Calculated properties

Task: estimate the DFT-r2SCAN result for tetragonal La4RuCu3 [P4/mmm].
Answer: real relative permittivity (n² − k²) at 633 nm 0.76 and imaginary part of the dielectric function at 633 nm 19